rev-vdW-DF2 predicts that Al(CH3)2Cl adsorbed on Al-terminated RuAl(100) precovered with 2.5 (EtCp) per nm² (1.61 nm² cell) (remark: the search may have missed a lower arrangement of the layer) has a shortest adsorbate-surface Al-Al bond length of 2.58 Å, a shortest Al-Ru distance (adsorbate Al, surface Ru) of 2.58 Å, a shortest C-Al distance (adsorbate C, surface Al) of 2.25 Å, a shortest Cl-Al distance (adsorbate Cl, surface Al) of 2.42 Å, a longest aluminum-carbon bond length in the adsorbate of 2.16 Å and a d_Al–Cl of the adsorbed species of 2.38 Å.
rev-vdW-DF2 gives Al(CH3) adsorbed on Al-terminated Al3Ti(110) precovered with 5.7 Al(CH3) per nm² (lateral cell area: 1.4 nm²) (remark: the layer has a lower arrangement that the search missed; the search may have missed a lower arrangement of the layer) a shortest adsorbate-surface Al-Al bond length of 2.57 Å, a d_Al–C of the adsorbed species of 1.98 Å and a d_C–H of the adsorbed species of 1.10 Å.
rev-vdW-DF2 gives AlCl3/Al-terminated θ-CuAl2(001) with 2.2 dmap nm⁻² preadsorbed (1.83 nm² cell, dmap: 1-dimethylamino-2-propoxide) (remark: the surface itself rearranges; the layer rearranges into a higher form than its reference, and a lower one may exist) a shortest adsorbate-surface Al-Al bond length of 2.57 Å, a shortest Cl-Al distance (adsorbate Cl, surface Al) of 2.53 Å and a longest aluminum-chlorine bond length in the adsorbate of 2.31 Å.
rev-vdW-DF2 gives Al(Me-amd)Cl adsorbed on Al-terminated NiAl(100) (Me-amd: N,N'-dimethylacetamidinate) a shortest adsorbate-surface Al-Al bond length of 2.50 Å, a shortest N-Al distance (adsorbate N, surface Al) of 1.99 Å, a shortest C-Al distance (adsorbate C, surface Al) of 2.04 Å, a d_Al–N of the adsorbed species of 1.96 Å, a longest carbon-nitrogen bond length in the adsorbate of 1.56 Å and a d_Al–C of the adsorbed species of 2.51 Å.
rev-vdW-DF2 gives Al(CH3)Cl2 on the Al-precovered (13.2 atoms nm⁻²), Al/Co-terminated CoAl(110) surface (lateral cell area: 0.91 nm²) (remark: a bond is so stretched that an adsorbate may be little more than its pieces) a shortest adsorbate-surface Al-Al bond length of 2.61 Å, a shortest Cl-Al distance (adsorbate Cl, surface Al) of 2.42 Å, a d_Al–C of the adsorbed species of 1.97 Å, a d_C–H of the adsorbed species of 1.10 Å and a d_Al–Cl of the adsorbed species of 2.72 Å.
rev-vdW-DF2 predicts that Al(CH3)2 adsorbed on Al-terminated γ-TiAl(110) precovered with 17.5 Al per nm² (lateral cell area: 1.37 nm²) (remark: an adsorbed state may be short-lived) has a shortest adsorbate-surface Al-Al bond length of 2.73 Å, a d_Al–C of the adsorbed species of 1.97 Å and a d_C–H of the adsorbed species of 1.10 Å.
rev-vdW-DF2 predicts that Al(CH3CH(CH2)CH3)(Me-amd) adsorbed on Al-terminated Ni2Al3(10-11) (Me-amd: N,N'-dimethylacetamidinate) has a shortest adsorbate-surface Al-Al bond length of 2.56 Å, a shortest N-Al distance (adsorbate N, surface Al) of 1.99 Å, a shortest C-Al distance (adsorbate C, surface Al) of 2.05 Å, a longest aluminum-carbon bond length in the adsorbate of 2.52 Å, a max. C-C bond length (adsorbate) of 1.54 Å and a d_Al–N of the adsorbed species of 1.97 Å.